Calculated properties

Within r²SCAN+rVV10 with HSE06 band edges, a Ba-site vacancy in ordered BaSe0.25S0.75 (Cmmm, no. 65) (site 4j at 0 0.25 0.5) (remark: further charges may be stable) is found to have an emission width at 300 K (electron capture at charge -1) of 0.36 eV. Ca vacancy in anhydrite (CaSO4) (Cmcm) was studied in r²SCAN with HSE06 band edges (remark: further charges may be stable), where its emission width at 300 K (electron capture at charge -1) equals 0.82 eV. Within r²SCAN+rVV10 with HSE06 band edges, a Sb-site vacancy in CdGaSbSe (R3m, no. 160) (remark: further charges may be stable) is found to have an emission width at 300 K (hole capture at charge -3) of 0.21 eV. Within r²SCAN with HSE06 band edges, a Li substitutional on Sr in Ga2O6Sr3 (I4/mmm, no. 139) (site 4e at 0 0 0.18) (remark: further charges may be stable) is found to have an emission width at 300 K (electron capture at charge 0) of 0.58 eV. Sb vacancy in CdAlSbTe (R3m) was studied in r²SCAN+rVV10 with HSE06 band edges (remark: further charges may be stable), where its emission width at 300 K (hole capture at charge -2) equals 0.24 eV. Within r²SCAN with HSE06 band edges, a Sn substitutional on Bi in tetragonal scheelite BiO4V is found to have an emission width at 300 K (hole capture at charge -1) of 0.53 eV. Within r²SCAN+rVV10 with HSE06 band edges, Te on As's site in BaGa2As2 (P21/c) (site 4e at 0.24 0.68 0.05) (remark: further charges may be stable) is found to have an emission width at 300 K (hole capture at charge -1) of 0.31 eV. H in an interstitial position in F3OV (P2_1/c, no. 14) was studied in r²SCAN+rVV10 with HSE06 band edges, where its emission width at 300 K (hole capture at charge 0) equals 0.51 eV. A N substitutional on O in BiO3Sc (R3c, no. 161) was studied in r²SCAN with HSE06 band edges (remark: further charges may be stable), where its emission width at 300 K (electron capture at charge 0) equals 0.57 eV. A N substitutional on O in AlO6TeY (P-31c, no. 163) was studied in r²SCAN with HSE06 band edges (remark: further charges may be stable), where its emission width at 300 K (hole capture at charge -1) equals 0.70 eV. A F substitutional on O in Ba2LaO6Sb (R-3, no. 148) was studied in r²SCAN with HSE06 band edges, where its emission width at 300 K (hole capture at charge -1) equals 0.72 eV. Within r²SCAN+rVV10 with HSE06 band edges, a Te-site vacancy in Mg3SeTe2 (Cc, no. 9) (site 4a at 0.39 0.25 0.64) (remark: further charges may be stable) is found to have an emission width at 300 K (electron capture at charge +1) of 0.52 eV. An Y interstitial in 2H-CuO2Y (P6_3/mmc, no. 194) was studied in r²SCAN with HSE06 band edges, where its emission width at 300 K (hole capture at charge +1) equals 0.38 eV. Within r²SCAN+rVV10 with HSE06 band edges, a Sn substitutional on In in ordered CuIn0.5Al0.5Te2 (I-42m, no. 121) is found to have an emission width at 300 K (hole capture at charge 0) of 0.21 eV. A C substitutional on O in Ba3O18P4V2 (P-1, no. 2) (site 2i at 0.05 0.48 0.13) was studied in r²SCAN with HSE06 band edges (remark: further charges may be stable), where its emission width at 300 K (hole capture at charge +1) equals 0.68 eV. Within DD-RSH-CAM, interstitial Ru in B-Ta2O5 (C2/c) (remark: further charges may be stable) is found to have an emission width at 300 K (hole capture at charge +2) of 0.67 eV.